Computed values

Compound, Symmetry, System, Method, Remark, Result
substitutional K on the Ti site in amorphous Ti38B25N37, -, unweighted average over sites, r2SCAN, not checked against measurements; a learned potential made the glass, energy of substitution with K and Ti chemical potentials taken from the bulk elements 4.10 eV
"OH-terminated α-Al2O3(1-102) with terminal and bridging OH densities of 4.1 and 4.1 nm⁻², respectively", -, "C atom (bonded to 3 H and C) of intact adsorbed EtOH, at a coverage of 0.82/nm²", r2SCAN ΔSCF on r2SCAN+rVV10 geometries, -, "C 1s BE (vs. E_vac of the adsorbate-free surface, one-point calibration to experiment) 290.34 eV"
monoclinic InGaZnO4 (IGZO), "P2/m, monoclinic", "(Si_Ga + V_In) complex, cation-ordered structure, In site coordinated by 6 O, average distance 2.19 Å, total magnetic moment 2 μB for q = +2 and 1 μB for q = +1", DD-r2SCAN + one-dimensional multiphonon theory with HSE06 coupling, "the same atoms are lower as another defect; from an extrapolated curve; other routes probably dominate; such values missed their lab check badly, and real capture can be far faster", "direct non-radiative multiphonon capture cross-section for electrons at 300 K, defect initially in charge state +2 1.9e-20 cm²"
cubic OsSi (osmium monosilicide), "Pm-3m, cubic", "free-standing wire, 0.94 nm across and running along [100],, 16 atoms per unit cell, composition Os8Si8, T = 300 K, transport along the wire axis", RPBE on rescaled r2SCAN geometries, "not checked against measurements; functionals differ widely on its moments; its moments gain little, and may vanish with more k-points", Sharvin conductance at a Fermi-level offset of -0.2 eV 8.51 G₀; Sharvin conductance at a Fermi-level offset of -0.1 eV 8.60 G₀; Sharvin conductance at a Fermi-level offset of +0.1 eV 8.90 G₀; Sharvin conductance at a Fermi-level offset of +0.2 eV 9.65 G₀
O interstitial close to the Si(111)/SiO2 interface, -, "located 2.9 Å inside the amorphous SiO2 layer from interface 1, coordinated by 1 O + 1 Si at charge 0 and by 2 Si at charge -2", TASK, one site in one model; shallow levels aren't counted; includes a wider rearrangement of the stack, charge state of lowest formation energy over the whole Si band gap -2 e
zinc-blende gallium phosphide, "F-43m, cubic", "Cu_Ga center, μ_tot(q = 0) = 2 μB, μ_tot(q = -1) = 1 μB", HISS, "from an extrapolated curve; such barriers missed their lab check, and real ones can be far lower", "classical thermal barrier for hole capture from the 1D configuration-coordinate model, starting charge state -1 0.13 eV"
O vacancy in the vicinity of the a-SiO2/a-Al2O3 interface, -, "6.1 Å into the amorphous SiO2 from interface 1, total charge 0, reaction: among the atoms of Si-Si + HF, a step that breaks F-H and forms Si-H and Si-F", HSE06, one path at one site in one model; may include a change elsewhere in the stack; the reactants have a lower arrangement; not checked against measurements, reaction energy ΔEr (EFS − EIS) -4.19 eV
"Cl adsorbed on clean GaAs(110), coverage 17.7 nm⁻²", -, "removal of one surface atom as AsCl3(g), A = 1.35 nm² per surface cell", r2SCAN+rVV10, "not checked against measurements; a rebuilt layer, which a real surface needn't reach; an upper bound", "ΔE_removal at the most favorable site found, with any ligands drawn from the surface 0.73 eV"
"Si(111):H with one H on every top-layer Si atom, plus 3.5 adsorbed H per nm²", -, A = 1.15 nm² per surface cell, r2SCAN+rVV10, "a rebuilt layer, which a real surface needn't reach", number of back bonds broken in the simulation cell 3
β-Si3N4(0001) with 6.0 × 10¹⁴ F/cm² and 6.0 × 10¹⁴ NH/cm², -, "etch step (*N)2SiF2 + COF2(g) → (*N)SiF3 + *N(COF) (COF2 breaking the Si-N back bond; once the site has reacted with 1 HF; the site also has a dative bond to *NH2), 1.50 nm² slab model", r2SCAN+rVV10, -, product Si-F bond length (new bond) 1.66 angstrom; product N-C bond length (new bond) 1.41 angstrom
α-cristobalite SiO2(101) with 4.9 single silanols per nm², -, "band of the antisymmetric B-Cl stretch of Cl bonded to B (mixed with the skeletal bend at B bonded to two Cl and O; one mode per cell) at the reacting site after the step O-H* + BCl3 → O-BCl2* + HCl, 1.6 nm² cell", r2SCAN+rVV10, the product may have lower forms, average length of the stretching bonds 1.758 angstrom; Cartesian IFC between the bonded atoms in the bond direction 15.6 eV/Å²; share of the assigned vibration in the band 67 %
β-gallium(III) oxide, "C2/m, monoclinic", "(Zn_Ga + Li_i) complex, charge +2, spin 1, on the Ga site with 4 O at a mean 1.84 Å, about Cs symmetry, nucleus: O with 3 Ga at 1.86 to 1.99 Å, 2.43 Å from the atom with the most spin, mean of 2 alike", r2SCAN on HSE06 geometries, -, electric quadrupole interaction constant eQV_zz/h of O-17 1.87 MHz; Voronoi atomic spin population ρ 0.204 electrons